Computed values

MnSc₂Si₂ (space group C2/m, #12); DFT (r2SCAN); enthalpy of formation: -0.8 eV atom⁻¹
CaCN₂ (space group I4/mcm, #140); AFQMC on cohesion (against r2SCAN); cohesive energy correction ΔE_coh from AFQMC: -0.11 eV atom⁻¹
GaCo₄Fe₂Si (space group R3̄m, #166); DFT (r2SCAN); magnetization M: 1.4 Bohr magnetons per atom
Y2O2(SO4) (space group C2/c); hybrid DFT (HSE06); calculated VBM–CBM gap: 7.0 eV
TiZrKF₇ (space group Cmcm, #63); DFT (r2SCAN); magnetization M: 0.0 Bohr magnetons per atom
Ga₂PbBaS₆ (space group P1, #1); hybrid DFT (HSE06); calculated VBM–CBM gap: 2.2 eV
PdRb₂I₅ (space group C2/m, #12); hybrid DFT (HSE06); calculated smallest direct band-gap energy Eg,dir: 0.85 eV
Ga₄Mn₃Si₃N₁₀ (space group P1, #1); DFT (r2SCAN); enthalpy of formation: -0.9 eV atom⁻¹